Calculated properties

Q: What does r²SCAN give for the (110) surface of YAgS2 (space group C2/m) (11.5 Å film)?
A: The surface energy is 0.7 J/m2.

Task: estimate the SCAN+rVV10 result for the (110) surface of Mg2Pd4Sn3 (space group C2/m) (7.8 Å film) (remark: doubtful: it includes the strain energy of another functional's geometry).
Answer: surface energy 1.1 J/m2

Q: What does r²SCAN give for the (0 1 0) surface plane of In4Sn5 (space group C2/m, no. 12) (film thickness 9.6 Å)?
A: The surface energy is 0.4 J/m2.

Q: What does GGA-PBEsol give for the (1 1 0) surface plane of CoPtSi (space group F-43m, no. 216) (film thickness 3.9 Å)?
A: The surface energy is 2.2 J/m2.

Q: What does r2SCAN+SOC give for the (100) surface of BaRuIrAs2 (space group I-4m2) (8.2 Å film) (remark: doubtful: it includes the strain energy of another functional's geometry)?
A: The surface energy is 1.2 J/m2.

Q: What does r²SCAN give for the (10-11) surface of La2Pd6Sn (space group P-3m1) (7.7 Å film)?
A: The surface energy is 1.1 J/m2.

Task: estimate the r2SCAN+rVV10 result for the (110) surface of KBaHgSb (space group F-43m) (5.8 Å film).
Answer: surface energy 0.4 J/m2

Task: estimate the r2SCAN+D3(BJ) result for the (10-10) surface plane of Au4Mg3Y2 (space group P-3m1, no. 164) (film thickness 4.1 Å).
Answer: surface energy 1.3 J/m2

Q: What does r²SCAN give for the (0 1 0) surface plane of Ag2GeS4Sr (space group Pmn2_1, no. 31) (film thickness 13.0 Å)?
A: The surface energy is 0.2 J/m2.

Q: What does r²SCAN give for the (001) surface of Ba2Cu4Zn5 (space group C2/m) (6.2 Å film)?
A: The surface energy is 0.8 J/m2.

Q: What does HISS give for the (0 0 1) surface plane of FeO3Sr2 (space group Immm, no. 71) (film thickness 12.4 Å) (remark: doubtful: it includes the strain energy of another functional's geometry)?
A: The surface energy is 0.7 J/m2.

Task: estimate the SevenNet-l3i5 (machine-learned potential) result for the (0 1 0) surface plane of CaClO2Y (space group C2/m, no. 12) (film thickness 7.9 Å).
Answer: surface energy 0.7 J/m2

Q: What does r²SCAN give for the (1 1 0) surface plane of Cr4W (space group I4/m, no. 87) (film thickness 13.7 Å)?
A: The surface energy is 3.7 J/m2.

Task: estimate the HSE result for the (1 0 0) surface plane of Hf2MoZn2 (space group Cmmm, no. 65) (film thickness 3.6 Å) (remark: doubtful: it includes the strain energy of another functional's geometry).
Answer: surface energy 1.8 J/m2

Q: What does GGA-PBEsol give for the (101) surface of Sr4Ca3 (space group I4/mmm) (9.1 Å film)?
A: The surface energy is 0.5 J/m2.

Task: estimate the r²SCAN result for the (1 0 1) surface plane of lanthanum orthotantalate (space group I4_1/a, no. 88) (film thickness 9.7 Å).
Answer: surface energy 1.0 J/m2